Computed values

Task: estimate the transition-state theory on HSE06-D3(BJ)//r2SCAN+rVV10 result for the etch step (*O)3ZrF + HCl(g) → (*O)2ZrClF···*OH (HCl adding across the Zr-O back bond; Zr in place of the reacting Si atom) on α-cristobalite SiO2(101) with 4.9 single silanols per nm² (1.63 nm² cell) (remark: r2SCAN+rVV10 missed its lab check on barriers).
Answer: log10 of the rate of crossing the barrier in s⁻¹ (from the gas at 1 Torr, per free site, 250 °C) 4.1 and log10 of the rate of crossing the barrier in s⁻¹ (from the gas at 1 Torr, per free site, 600 °C) 3.5

Q: What does transition-state theory on ωB97M-V//r2SCAN+rVV10 give for the reaction O-H* + RuCpEt(CO)2 → O-Ru(C5H5)(CO)2* + C2H6 (RuCpEt(CO)2 = dicarbonyl(cyclopentadienyl)(ethyl)ruthenium) on beta-Si3N4 (0001) with 6.0 OH and 6.0 NH groups per nm² (1.50 nm² slab cell, gas phase at 10 Pa) (remark: r2SCAN+rVV10 missed its lab check on sticking probabilities; the slab has a lower form)?
A: The Arrhenius activation energy of the reaction from the adsorbed state (250 °C) is 1.26 eV, the log10 of the rate constant of the reaction from the adsorbed state in s⁻¹ (250 °C) is 0.3, the log10 of the reverse rate constant in s⁻¹ (250 °C) is -5.2 and the log10 of the reaction probability per collision (250 °C) is -11.1.

Q: What does PBEsol on rescaled r2SCAN geometries give for a freestanding [100]-oriented nanowire, 1.32 nm in diameter, of Ta [Im-3m, No. 229] (25-atom repeat unit) (remark: functionals differ widely on its moments)?
A: The density of states at the Fermi level is 1.46 states/(eV atom).

Task: estimate the r2SCAN on r2SCAN+rVV10 geometries result for a Br atom (bonded to Hf, and to Mo of the surface; one of 2 alike) of intact adsorbed HfBr4 on bare Mo(110) (coverage 0.89 per nm²) (remark: partly dissociated, with a bond stretched by over 18%).
Answer: Bader charge of Br (ground state) -0.63 e, Bader charge of Br (with the core hole, counting its charge) -0.06 e and adsorbate's gain of Bader electrons with the core hole (which overstates the charge transfer) 0.67

Q: What does PBEsol with a finer k-mesh on r2SCAN+rVV10 geometries give for a metal–ferroelectric–metal stack (P4mm BaTiO3 (001) film, TiN (001) electrodes, short-circuited) (16 cation planes thick, ending in TiO2 below and BaO above, rock-salt TiN strained to fit the film, abrupt single-domain model, at the top electrode) (remark: the same calculation in r2SCAN+rVV10 missed its lab check; the electrode is strained by up to 6.1%; carriers spilled into the film in r2SCAN+rVV10, so barriers and fields reflect a pinned band edge, not the interface; rough, as the potential in the film isn't linear; includes any change in the interface's bonding)?
A: The change in the electron barrier on polarization switching (pointing away from the electrode minus toward it) is -0.36 eV.

Q: What does r2SCAN+rVV10//rev-vdW-DF2 give for the reaction HMe-amd* → Me-amd* + H* on Co/Si-terminated CoSi(100) (HMe-amd: N,N'-dimethylacetamidine, Me-amd: N,N'-dimethylacetamidinate) (remark: not checked against measurements; the slab's lower magnetic state isn't used)?
A: The reaction energy (each species adsorbed separately) is -0.48 eV.

Task: estimate the ωB97M-V//ωB97X-D3(BJ) result for gaseous FSO3H (name: fluorosulfonic acid).
Answer: O 2p share of the orbital emptied by vertical ionization 93 % and root-mean-square radius of the orbital emptied by vertical ionization 1.5 Å

Q: What does ωB97M-V/SMD//B3LYP-D4 give for the aqueous oxidation of the Si-Si bond of SiHF2-SiH3 (a cluster model of silicon) by HO2⁻ (3 further explicit waters, etchant at 1 mol/L, multistep oxidation) (remark: this method missed its lab check; no saddle was found, so a constrained structure stands in for it)?
A: The electronic energy of the first transition state relative to the separated reactants (Si-O forms) is -31.3 kJ/mol.

Q: What does PBEsol give for fluorite-type Ga2Pt [Fm-3m, No. 225] (r2SCAN-relaxed structure)?
A: The product ρλ of resistivity and mean free path (constant mean free path) is 8.12 ×10⁻¹⁶ Ω m².

Q: What does r2SCAN+rVV10 give for the etch step *HfBr + HBr(g) → *HfBr-Br + H (on 1 O) (HBr splitting its H-Br bond; once the site has reacted with 1 HBr) on clean m-HfO2(001) (A = 1.06 nm² per surface cell) (remark: the surface is metastable, as it has a lower form)?
A: The length of the new Hf-Br bond in the product is 2.93 Å.

Task: estimate the RPBE//rev-vdW-DF2 result for AlH(acac)* → AlH* + acac* on Cu(111) (acac: acetylacetonate) (remark: this method puts whole depositions too far uphill).
Answer: reaction energy (each species adsorbed separately) 2.31 eV

Q: What does LAK on r2SCAN geometries give for an In atom (bonded to 5 O; 2.65 Å from the defect) at interstitial H (charge +1; as a hydroxyl; nearest metals Zn at 2.5 Å, Ga at 2.6 Å, Zn at 2.6 Å, In at 2.6 Å and In at 2.8 Å) in low-density amorphous InGaZnO4 (4.75 g/cm³) (remark: such values missed their lab check, which had only other elements; a learned potential made the glass)?
A: The quadrupole coupling C_Q of ¹¹⁵In is 349 MHz.

Q: What does r2SCAN+rVV10 give for a surface Al atom (bonded to 6 Al, and to Cl and Ti of the adsorbate; 0.3 Å above the adsorbate-free surface's top heavy atom; one of 2 alike) beside intact adsorbed TiCl4 on bare Al(111) slab (adsorbed at a surface density of 0.91 × 10¹⁴ per cm²)?
A: The shortest bond length Al-Al is 2.81 Å, the longest bond length Al-Al is 2.89 Å, the bond length Al-Cl (to the adsorbate) is 2.30 Å and the bond length Al-Ti (to the adsorbate) is 3.04 Å.

Q: What does r2SCAN+rVV10 give for the reaction RuCpEt(CO)2 → Ru(C5H5)Et(CO)* + CO* (RuCpEt(CO)2 = dicarbonyl(cyclopentadienyl)(ethyl)ruthenium) on Ru(0001) (clean surface) (slab cell with a surface area of 1.01 nm²)?
A: The Bader charge of the reacting C atom at the transition state is 0.73 e.

Task: estimate the HSE06 ΔSCF on r2SCAN+rVV10 geometries result for a Cl atom (bonded to Hf; accepting an H bond from O; Cl-Hf 2.50 Å) of intact adsorbed HfCl4 on amorphous Al2O3 with 7.2 OH per nm² (coverage 0.90 per nm²) (remark: its lab check passed, but had no case like this; one small patch, and a learned potential made the glass; the surface is metastable, as it has a lower form; a bond of the surface opens).
Answer: core-level Cl 2p3/2 binding energy (from the vacuum level of the adsorbate-free surface, calibrated to one measured line) 203.46 eV

Task: estimate the B3LYP-D4/C-PCM with 12 explicit outer waters result for [Al(C6H5O2)(H2O)4]²⁺(aq) (octahedral, singlet, ligand bound by 1 phenolic O and 1 phenolic OH, protonated at coordinated phenolic O; ligand, in any protonation state: catecholate).
Answer: mean bond length from Al to the ligand's phenolic O 1.866 Å, mean bond length from Al to the ligand's phenolic OH 1.987 Å, mean bond length from Al to water 1.894 Å, number of hydrogen bonds donated to the outer waters 9 and number of hydrogen bonds accepted from the outer waters 2

Task: estimate the r2SCAN on r2SCAN+rVV10 geometries result for the reaction Si-CH3 + HF → Si-F + CH4 of one molecule with one Si-CH3 bond in porous carbon-doped oxide (SiCOH) with a methyl-to-silicon ratio of 2:3 (Si27C18O45H54 supercell) (at one 1.84 Å bond picked for a low transition state, with the attacked Si bonded to O at 1.62, O at 1.62, O at 1.63 and C at 1.84 Å, and the leaving C to H at 1.09, H at 1.10, H at 1.10 and Si at 1.84 Å at angles of 110°, 111° and 111° to the bond) (remark: not checked against measurements; the glass is a bond-switching model).
Answer: energy of the molecule beside the bond before it reacts (relative to the free gas and the empty glass) -0.36 eV

Q: What does HSE06 give for Fe on Mo's site beside a vacancy of S in free-standing monolayer 2H-MoS2 (remark: a hybrid suits the metal reservoir poorly; not checked against measurements)?
A: The formation energy when neutral (from bcc Fe, bcc Mo and α-S) is 5.42 eV.

Task: estimate the r2SCAN+rVV10 result for tetragonal P42/nmc Hf0.5Zr0.5O2 co-doped with Ta on 6.25% of cation sites and N on 3.12% of anion sites (fully relaxed Hf15Zr15Ta2O62N2 supercell, one special quasi-random structure).
Answer: volume per cation site 33.40 Å³

Task: estimate the rev-vdW-DF2 in Quantum ESPRESSO on VASP's geometries result for an antiparallel bilayer of GaS on H-MoTe2 midway between AbA BaaB and AbA CbbC stacking (stacking written from the bottom layer up, anion sites capitalized, lattice mismatch fully accommodated by strain) (remark: not checked against measurements; sensitive to the choice of valence shells).
Answer: energy relative to AbA BaaB stacking 18.44 meV per unit cell

Q: What does rev-vdW-DF2 give for CF(ads) on Rh(211) (remark: this method missed its lab check)?
A: The formation energy (against CH4(g), HF(g) and H2(g)) is 1.12 eV.

Task: estimate the harmonic transition-state theory on rev-vdW-DF2 result for the step in which adsorbed NH3 and adsorbed F react to give adsorbed NH2 and adsorbed HF on Ir(211) (remark: this method missed its lab check on barriers; a lower minimum lies just before the saddle).
Answer: log10 of the forward rate constant in s⁻¹ (200 °C, per site at unit coverages) 5.0, log10 of the forward rate constant in s⁻¹ (300 °C, per site at unit coverages) 6.4 and log10 of the forward rate constant in s⁻¹ (400 °C, per site at unit coverages) 7.3

Q: What does PBEsol + transition-state theory with r2SCAN vibrations give for AlZr [Cmcm, No. 63] (exactly stoichiometric) (remark: the same calculation in r2SCAN missed its lab check on diffusion in compounds; a lower path may exist)?
A: The Arrhenius activation energy at 300 °C of the net-transport (not tracer) diffusivity of Zr (along a) is 4.40 eV, the log10 of the net-transport (not tracer) diffusivity of Zr in cm²/s at 100 °C (along a) is -59.8, the log10 of the net-transport (not tracer) diffusivity of Zr in cm²/s at 300 °C (along a) is -39.1 and the log10 of the net-transport (not tracer) diffusivity of Zr in cm²/s at 400 °C (along a) is -33.3.

Q: What does PBE0-D3(BJ)/SMD//B3LYP-D4 give for aqueous-phase scission of the silicon–germanium bond in Si(GeH3)2F-GeH3 (a molecular model for SiGe) by the OH⁻ ion (3 additional explicit H₂O, etchant at 1 mol L⁻¹, associative reaction path) (remark: this method missed its lab check; no saddle was found, so a constrained structure stands in for it)?
A: The Gibbs energy of the second transition state relative to the separated reactants (Si-Ge breaks, 25 °C) is 0.9 kJ/mol.